Crystal, Case, Theory, Remark, Nuclear quadrupole coupling constant C_Q of ¹⁷O [MHz], EFG asymmetry parameter η
amorphous phase of InGaZnO4 (270 K/ps quench), "O atom (bonded to 2 Ga and 1 Zn at 1.86 to 1.96 Å), pristine structure from quench run 1", r2SCAN, such values missed their lab check; a learned potential made the glass, 5.44, 0.27